DFT results

According to r2SCAN, CaScC [R3m] has a magnetic moment of 0.0 μB/atom.